First-principles data

Rb2Nb2P2S11 (space group P21/m) / HSE06 / theoretical least direct gap 2.11 eV / theoretical band gap with spin-orbit coupling 2.11 eV
Sc3SiC (space group P4/mbm) / r2SCAN (remark: metallic, and in good metals electrons carry most of the heat) / bulk over shear modulus 1.29 / longitudinal sound speed 8.30 km/s / transverse sound speed 5.12 km/s / mean sound speed 5.65 km/s / Debye temperature 650 K / minimum lattice thermal conductivity 1.5 W/(m K)
B4 zinc oxide / r2SCAN / quadrupole coupling size (O) 0.096 MHz / highest NQR line (O) 0.029 MHz
K6VP4 (space group P63mc) / r2SCAN+rVV10 / theoretical whole band gap of the insulating spin 1.22 eV
Th3Ge2 (space group P4/mbm) / r2SCAN / absorption of a small sphere in water (400 to 700 nm) 15 μm²/μm³ / absorption of a small sphere in water (700 to 1350 nm) 4.0 μm²/μm³
bismuth orthoborate (space group R-3c) / r2SCAN / electrons per atom (filled shells, O 2p) 5.0 / band centre from the valence band top (filled shells, O 2p) -4.01 eV
YPd4Cu3 (space group P4/mmm) / r2SCAN / unscreened plasma energy of free electrons 4.20 eV / least unscreened plasma energy over polarisations 4.12 eV / sunlight absorbed by an opaque piece 43 % / daylight through a 10 nm film 19 % / width of hyperbolic range 0.00 eV / mean interband ε2 from 800 to 2500 nm 29
cadmium orthotellurate (space group R-3) / r2SCAN / volume 14 Å³ per atom
Nb5VW4 (space group P4/mmm) / r2SCAN / volume 17 Å³ per atom
ZrTi2Ni3PdAs4 (space group Pm) / r2SCAN / plasma frequency 0.86 eV / rms Fermi velocity 1.85 ×10⁵ m/s / resistivity times mean free path 134 ×10⁻¹⁶ Ω m² / lowest plasma frequency 0.63 eV / highest plasma frequency 1.10 eV / resistivity times mean free path along best axis 87.4 ×10⁻¹⁶ Ω m²
TaNb2Pt3 (space group Pmma) / r2SCAN / width of hyperbolic range 0.00 eV / mean interband ε2 from 800 to 2500 nm 50
Sr2MgRuO6 (space group C2/m) / r2SCAN / states at the Fermi level 0.37 per eV per atom